First-principles data

According to r²SCAN, Gd-doped wurtzite GaN with Gd on 33.3% of cation sites ((0001) film, +2% epitaxial strain, one Ga32Gd16N48 SQS supercell, single-domain state) (remark: not checked against measurements) has an e33 piezoelectric coefficient of 1.85 C/m², an e31 piezoelectric coefficient of -0.50 C/m², an e15 piezoelectric coefficient of -0.21 C/m² and an e31,f piezoelectric coefficient of a substrate-clamped film of -1.42 C/m².
At the HSE06-D3//r2SCAN+rVV10 level, O3 adsorbed on bare hexagonal La2O3(0001) (coverage 0.83 per nm², intact) shows an adsorption energy (negative if bound) of -1.05 eV.